According to r2SCAN meta-GGA, NbGeO4 (space group I-4) has a density of electronic states g(E) within roughly 0.2 eV on either side of the Fermi level of 0.491 states/eV per atom, a polycrystalline shear modulus in the Voigt-Reuss-Hill approximation of 5.14 GPa, a polycrystalline Young's modulus (Hill) of 13.53 GPa, a C11 of 16.86 GPa, a C12 of 4.32 GPa and a C13 of 11.71 GPa.
At the DFT (PBEsol) level, TaMoAsBi (space group #44) shows a density of electronic states g(E) within roughly 0.2 eV on either side of the Fermi level of 0.836 states/eV per atom and a Fermi-surface average of vF of 3.326 10⁵ m/s.